DFT results

Task: estimate the optB88-vdW result for a neutral Sn vacancy in Pt9Sn2Bi (space group P4/mmm) (24-atom cell, from the pure elements) (remark: doubtful: it includes the strain energy of another functional's geometry).
Answer: E_f 0.64 eV

Task: estimate the r2SCAN result for Ca substituting for In in Ni3In (space group P63/mmc) (1 in 6) (remark: doubtful: it includes the strain energy of another functional's geometry).
Answer: substitution energy E_sub 1.02 eV

Q: What does r2SCAN give for a neutral Mo monovacancy (V_Mo) in Rb₂MoBr₅I (space group I4mm, tetragonal) (cell size N_atoms = 36)?
A: The mean outward relaxation of the nearest neighbours around the defect is -0.214 Å and the max. displacement of host atoms is 2.220 Å.

Q: What does PBEsol give for CaCo₂Si₂(100) (space group I4/mmm, tetragonal) (film 11.5 angstroms in thickness)?
A: The electron work function is 4.15 eV.